Simulation summary

Formula, Symmetry, System, Theory, Remark, Isotropic HFCC of ⁸⁹Y [MHz], Y-89 axial HFCC b (A∥ = a_iso + 2b) [MHz]
m-HfO2, -, "hydrogen interstitial neighboring an yttrium atom occupying a hafnium lattice site (H_{i}–Y_{Hf}), charge +1, spin 1/2, about C1 symmetry, nucleus: Y with 7 O at 2.16 to 2.39 Å, part of the defect, 2.39 Å from the atom with the most spin", hybrid DFT (HSE06), the isotropic part lacks core polarization, 2.63, -0.09
cubic Y2O3, Ia-3, "tin atom occupying an yttrium lattice site (Sn_{Y}), charge -2, spin 1/2, on the Y site with 6 O at a mean 2.28 Å, about C3 symmetry, nucleus: Y with 6 O at 2.21 to 2.36 Å, 3.56 Å from the atom with the most spin, mean of 3 alike", PBEsol on HSE06 geometries, this charge is never the stable one; the isotropic part lacks core polarization, -6.49, -1.59